Simulation summary

According to RPBE, Ti diffusion along the coincidence interface of Ru(0001) with Al-terminated α-Al2O3(0001) (matched at 3:1 surface cells, rotated by 30°, Al2O3 strained by -1.6% and -1.6%) (remark: the same calculation in r2SCAN missed its lab check; an idealized interface; the cell's two interfaces act on each other across the thin layer) has a relative energy of substitutional Ti, referenced to the most stable Ti state there of 0.00 eV, a relative energy of the substitutional Ti–vacancy pair on Ru sites, referenced to the most stable Ti state there of 0.93 eV and an excess energy of interstitial or interstitialcy Ti over the most favorable Ti state there of 2.62 eV.
According to RPBE, titanium diffusion along the (11-21)[1-100] symmetric tilt grain boundary in hexagonal close-packed ruthenium (remark: the same calculation in r2SCAN missed its lab check) has a relative energy of substitutional Ti, referenced to the most stable Ti state there of 0.00 eV and a relative energy of the substitutional Ti–vacancy pair on Ru sites, referenced to the most stable Ti state there of 1.64 eV.
At the r²SCAN level, GB diffusion of Ti in fcc Rh, Σ9 (221)[1-10] symmetric tilt boundary (remark: this method missed its lab check) shows a relative energy of substitutional Ti, referenced to the most stable Ti state there of 0.00 eV, a relative energy of the substitutional Ti–vacancy pair on Rh sites, referenced to the most stable Ti state there of 1.40 eV and an excess energy of interstitial or interstitialcy Ti over the most favorable Ti state there of 1.80 eV.
According to PBEsol, Ti diffusion along the Σ11 (113)[1-10] symmetric tilt grain boundary in bcc Mo (remark: the same calculation in r2SCAN missed its lab check) has a relative energy of substitutional Ti, referenced to the most stable Ti state there of 0.00 eV and an excess energy of interstitial or interstitialcy Ti over the most favorable Ti state there of 1.33 eV.
At the RPBE level, interphase-boundary diffusion of Ti along coincidence-matched Mo(110)/Ta-terminated WC-prototype TaN(0001) (15:14 heterointerface supercell, azimuthal angle 0.4°, misfit strain of 1.4% and -0.7% accommodated in TaN) (remark: the same calculation in r2SCAN missed its lab check; an idealized interface) shows a relative energy of substitutional Ti, referenced to the most stable Ti state there of 0.00 eV and a relative energy of the substitutional Ti–vacancy pair on Mo sites, referenced to the most stable Ti state there of 2.69 eV.
According to PBEsol, Ti diffusion along the coincidence interface of Cu(111) with bcc Ta(110) (14:10 lattice match, 10.2° rotation, strains of 3.1% and -2.7% in Ta) (remark: the same calculation in r2SCAN missed its lab check; an idealized interface) has a relative energy of substitutional Ti, referenced to the most stable Ti state there of 0.00 eV and a relative energy of the substitutional Ti–vacancy pair on Cu sites, referenced to the most stable Ti state there of 0.56 eV.